First-principles data

BLYP run on Ag4SiGeSe6 (Cm, monoclinic) (remark: doubtful: it includes the strain energy of another functional's geometry) finished: energy of formation = -0.21 eV per atom
r²SCAN run on V6GeSn (Pm-3) finished: energy of formation = -0.23 eV per atom
GGA-PBEsol run on Tl2PdClBr3 (Amm2, orthorhombic) finished: energy of formation = -0.76 eV per atom
r²SCAN run on scandium aluminum carbide (ScAl3C3) (P63/mmc, hexagonal) finished: energy of formation = -0.56 eV per atom
PET-OMat-S (machine-learned potential) run on intermetallic ZrTiAg (I4mm, tetragonal) finished: energy of formation = -0.08 eV per atom
r2SCAN+D3(BJ) run on NaAlSe2O8 (C2/m, monoclinic) (remark: doubtful: it includes the strain energy of another functional's geometry) finished: energy of formation = -1.49 eV per atom
r²SCAN run on In4BP5 (I-4m2, tetragonal) finished: energy of formation = -0.14 eV per atom
DFT-LDA run on Rb2PtF4Cl2 (I4/mmm, tetragonal) finished: energy of formation = -2.03 eV per atom